First-principles data

Q: What does r2SCAN give for the (100) surface of YNi2Si in Pnma (ending in Y over Si)?
A: The E_vac − EF is 2.84 eV.

Q: What does r2SCAN give for a (010) slab of vanadium aluminum germanide (V₂Al₅Ge₅) in Cmcm, #63 (Al termination above Ge and 2 Al)?
A: The E_vac − EF is 4.46 eV.

Q: What does r2SCAN give for the (100) surface of Ba2SrRuO6 in I4/m (ending in O over O and Ba2SrRuO2)?
A: The E_vac − EF is 4.87 eV.

Q: What does r2SCAN give for the (11-21) surface of LaPdTl in P-62m (ending in PdTl over La)?
A: The E_vac − EF is 3.62 eV.

Task: estimate the r2SCAN result for the Ti₂Fe₂RhIrAl₂ (101) surface in P4̄m2, #115 (2 Ti termination above RhIr).
Answer: E_vac − EF 3.36 eV

Q: What does r2SCAN give for the La₄As₃O₄ (100) surface in Amm2, #38 (LaO termination above As)?
A: The E_vac − EF is 1.75 eV.

Q: What does r2SCAN give for the intermetallic V₆MoMn (001) surface in P4/mmm, #123 (VMn termination above 2 V)?
A: The E_vac − EF is 3.51 eV.

Task: estimate the r2SCAN result for a (010) slab of scandium selenide (Sc₃Se₄) in Cmmm, #65 (a half layer of ScSe₂ termination above Sc₂Se₂).
Answer: E_vac − EF 4.19 eV

Q: What does r2SCAN give for the (311) surface of MnCuSb in F-43m (ending in Cu over Sb)?
A: The E_vac − EF is 4.56 eV.

Q: What does r2SCAN give for a (010) slab of niobium vanadium sulfide (NbV₂S) in Cmcm, #63 (S termination above 2 V)?
A: The E_vac − EF is 4.35 eV.

Q: What does r2SCAN give for the (100) surface of Ta2Si in I4/mcm (ending in half a plane of Ta over Si)?
A: The E_vac − EF is 4.01 eV.

Q: What does r2SCAN give for the intermetallic NdNi₂In (100) surface in Pmma, #51 (a half layer of Ni termination above NdNiIn)?
A: The E_vac − EF is 3.67 eV.

Q: What does r2SCAN give for the (100) surface of SrCa15 in P4/mmm (ending in SrCa7 over 8 Ca)?
A: The E_vac − EF is 2.74 eV.

Task: estimate the r2SCAN result for the UGeS (100) surface in P4/nmm, #129 (a half layer of UGeS termination above UGeS).
Answer: E_vac − EF 3.98 eV

Q: What does r2SCAN give for a (103) slab of yttrium manganese ruthenium silicide (YMnRuSi₂) in I4̄m2, #119 (Mn termination above Si)?
A: The E_vac − EF is 3.72 eV.

Task: estimate the r2SCAN result for the intermetallic Zr₂VMo₃ (0001) surface in R3̄m, #166 (a half layer of V termination above Zr).
Answer: E_vac − EF 2.94 eV